{"compound": "(010) Sn4Au2Pd surface", "space_group": "C2/m", "system": "film thickness 10.4 Å", "method": "r2SCAN", "WF [eV]": 4.52}
{"compound": "ZnAg4Ca5", "system": "(101)-oriented film, approx. thickness: 7 Å, orientation: {510} (parent cubic basis)", "method": "HSE06", "WF [eV]": 3.17}
{"compound": "(100) PtCo3 surface", "space_group": "I4/mmm", "system": "film thickness 5.4 Å", "method": "r2SCAN", "WF [eV]": 4.67}
{"compound": "(001) RuAs3 surface", "space_group": "P-1", "system": "film thickness 11.6 Å", "method": "HLE16", "WF [eV]": 5.81}
{"compound": "(11-20) AlAgZr surface", "space_group": "P-6m2", "system": "film thickness 4.5 Å", "method": "LDA", "WF [eV]": 4.09}
{"compound": "(10-10) Cu3Pt3Ti2 surface", "space_group": "R32", "system": "film thickness 8.1 Å", "method": "HSE06", "WF [eV]": 4.39}
{"compound": "tungsten digermanide (WGe2)", "system": "(101)-oriented film, t ≈ 12 Å, outermost Ge atoms replaced with Si", "method": "PBEsol", "WF [eV]": 5.06}
{"compound": "(11-20) Al2Nb3ZrC2 surface", "space_group": "P3m1", "system": "film thickness 4.7 Å", "method": "optB88-vdW", "WF [eV]": 3.42}
{"compound": "(100) Al8In surface", "space_group": "I4/mmm", "system": "film thickness 8.8 Å", "method": "r2SCAN", "WF [eV]": 3.84}
{"compound": "(11-20) FeV2 surface", "space_group": "P-3m1", "system": "film thickness 8.1 Å", "method": "r2SCAN+rVV10", "WF [eV]": 4.82}
{"compound": "Y5RuCu4", "system": "(110) film, about 7 Å thick, with Ag for the outermost Cu", "method": "optPBE-vdW", "WF [eV]": 3.72}
{"compound": "(100) NiPdCo surface", "space_group": "C2/m", "system": "film thickness 5.3 Å", "method": "r2SCAN", "WF [eV]": 4.62}
{"compound": "(001) Ni2PtCo3 surface", "space_group": "I41/amd", "system": "film thickness 10.5 Å", "method": "r2SCAN", "WF [eV]": 4.61}
{"compound": "silicon telluride (Si2Te3)", "space_group": "P-31m", "system": "freestanding sheet, 1 layer thick", "method": "rVV10", "WF [eV]": 4.92}
{"compound": "(001) Ag5Pd4 surface", "space_group": "I4/mmm", "system": "film thickness 6.0 Å", "method": "PBEsol", "WF [eV]": 4.83}
{"compound": "PdAg3", "space_group": "Pmmn", "system": "(100) surface, 4.7 Å film", "method": "HSE06", "WF [eV]": 4.68}
{"compound": "(110) Sc8Y surface", "space_group": "I4/mmm", "system": "film thickness 13.8 Å", "method": "MS1", "WF [eV]": 2.83}
{"compound": "(110) Ru5Zr4Y surface", "space_group": "P4/mmm", "system": "film thickness 9.2 Å", "method": "HSE06", "WF [eV]": 4.08}
{"compound": "(100) ZrHf4C5 surface", "space_group": "I4/m", "system": "film thickness 14.6 Å", "method": "HSE06", "WF [eV]": 3.86}
{"compound": "(10-10) Ga2Ir surface", "space_group": "P-62m", "system": "film thickness 6.1 Å", "method": "GAM", "WF [eV]": 4.54}
{"compound": "SnPd5Se2", "space_group": "I4/mmm", "system": "freestanding sheet, 1 layer thick", "method": "r2SCAN", "WF [eV]": 5.01}
{"compound": "(110) ZnAg5Mg4 surface", "space_group": "P4/mmm", "system": "film thickness 9.2 Å", "method": "vdW-DF-cx", "WF [eV]": 3.81}
{"compound": "(110) RhRu4Ti5 surface", "space_group": "P4/mmm", "system": "film thickness 8.6 Å", "method": "r2SCAN", "WF [eV]": 4.55}
{"compound": "Cu3YSr2O6", "system": "(101)-oriented film, ca. 11 Å thick, in the ordered crystal's own setting, outermost Cu sites occupied by Au", "method": "PBEsol", "WF [eV]": 4.45}